DFT results

I adatom on the Si-terminated (011) facet of PtSi, with lattice parameters b < a < c and 4.4 PF3 per nm² preadsorbed, 1.58 nm² cell / rev-vdW-DF2 (remark: the layer rearranges into a lower form than its reference; an adsorbed state may be short-lived; the search may have missed a lower arrangement of the layer) / minimum bond length from adsorbed-species iodine to surface silicon: 2.52 Å
atomic I adsorbed on Si-terminated tetragonal MoSi2(112) precovered with 6.5 Br per nm², 1.24 nm² cell / rev-vdW-DF2 (remark: the surface itself rearranges; the layer has a lower arrangement that the search missed) / minimum bond length from adsorbed-species iodine to surface silicon: 2.55 Å / minimum bond length from adsorbed-species iodine to surface molybdenum: 2.85 Å